Computed values

InAl3P4 (space group I-42m)
functional: M08-HX
calculated lowest direct band-gap energy E$_{dir}$: 4.189 eV

H2SeCl (space group P1), at 4 GPa
functional: HSE06+D3(BJ)
calculated band-gap energy: 3.6 eV

ordered Ga$_{0.5}$Al$_{0.5}$BSb$_{2}$ (space group #25), +3% biaxial strain in the (001) plane
functional: r²SCAN
min. optical phonon freq. at Γ (imag. as negative): 72.07 cm⁻¹

TaZn$_{2}$Si (space group #123)
functional: HSE06
min. optical phonon freq. at Γ (imag. as negative): 112.2 cm⁻¹

Sc2TiAlN (space group P4/mmm)
functional: MS2
E$_{form}$: -1.0 eV per atom

ordered Ta$_{1.5}$Nb$_{0.5}$VN$_{3}$ (space group #174)
functional: GGA-PBEsol
mean atomic volume: 10 Å³/atom

HfZr2TiO8 (space group P-42m), +1% biaxial strain in the (100) plane
functional: GGA-PBEsol
static relative permittivity: 32

BaHBrCl (space group #6), -0.5% biaxial strain in the (001) plane
functional: HSE06+BSE
binding energy of the lowest Q = 0 exciton: 0.740 eV
n(589 nm) with excitonic effects: 1.936